C26H32N8O6S2 in P-1, No. 2 by r²SCAN+rVV10 shifted to the HSE06 gap => refractive index (589 nm, 16° from c) 1.66, real part of the refractive index at 589 nm with the electric field 34° off the b axis 1.74, refractive index at 589 nm in a direction 28° from the a axis 1.85
Mg-Rh-Ga compound MgRhGa in P-6m2, No. 187 by r2SCAN meta-GGA => width of the energy range where the principal components of Re ε differ in sign 0.09 eV, interband ε_2 averaged over 800–2500 nm 12
V-Ga-Al compound V5GaAl2 in I4/mmm, No. 139 by r2SCAN meta-GGA => volume 14.0 Å³ per atom
Ca-Pt-In compound Ca2PtIn6 in P-3m1, No. 164 by r2SCAN meta-GGA => unscreened Drude ħω_p 4.91 eV, minimum unscreened ħω_p over polarizations 4.70 eV, lowest-energy plasmon 11.39 eV, LSPR quality factor −ε′/ε″ (λ = 633 nm) 0.87, solar-weighted absorptance of an optically thick sample 30 %, VLT (10 nm film) 30 %